| Compound | Symmetry | System | Theory | Remark | Work function [eV] |
|---|---|---|---|---|---|
| Zr3RuO | Cmcm | (110) surface, 9.4 Å film | r²SCAN | - | 3.32 |
| Ir2Rh | Immm | (001) surface, 4.0 Å film | v2-sregTM | - | 4.89 |
| Mg1 Sr5 | #189 | (10-10) facet, slab thickness = 18.2 Å | GGA-PBEsol | - | 2.56 |
| Co1 Ga3 | #136 | (100) facet, slab thickness = 15.5 Å | MS2 | - | 4.55 |
| δ-Pd2Al3 | P-3m1 | (11-20) surface, 6.3 Å film | LDA | - | 4.82 |
| In2 Pd8 Zn1 | - | (110) thin film, about 12 Å thick, orientation given in the ordered crystal's axes, with mercury in place of the outermost indium | r²SCAN | - | 4.59 |
| Cu4 Ni4 Pt1 | #139 | (100) facet, slab thickness = 7.6 Å | HSE | doubtful | 4.19 |
| MnCoNiSe3 | P21/m | sheet, 1 layer | r²SCAN | doubtful | 5.15 |